DFT results

* LiNb2O5 in P1, (001) surface: r2SCAN meta-GGA surface energy 1.03 J/m2
* orthorhombic SnAuCa(031) slab in Imm2: r2SCAN meta-GGA surface energy 0.80 J/m2
* Zr3TaCo8 in R3m, (01-12) surface: r2SCAN meta-GGA surface energy 2.46 J/m2
* cubic TlSc₃C(210) slab in Pm-3m: r2SCAN meta-GGA surface energy 1.96 J/m2
* ilmenite-type CdGeO₃(0001) slab: r2SCAN meta-GGA surface energy 0.74 J/m2
* orthorhombic BeZnO₂(320) slab in Pna2₁: r2SCAN meta-GGA surface energy 1.28 J/m2
* orthorhombic Fe₂La₂Se₅(010) slab in Cmc2₁: r2SCAN meta-GGA surface energy 0.40 J/m2
* tetragonal Ga₄Co₂Tc(101) slab in P4/mmm: r2SCAN meta-GGA surface energy 1.68 J/m2